Compound, Case, Theory, Remark, C_Q (e²qQ/h) of ¹¹⁵In [MHz]
amorphous In-Zn oxide (In:Zn = 2:1), "In atom (bonded to 6 O; to 5 O without the defect; 3.40 Å from the defect) at an O vacancy holding one H (charge +1; as H on metal; the missing O was bonded to 1 In and 2 Zn; nearest metals Zn at 1.9 Å, In at 1.9 Å, Zn at 2.4 Å, In at 3.4 Å and In at 3.5 Å)", HSE06 on r2SCAN geometries, "such values missed their lab check, which had only other elements; a learned potential made the glass", -274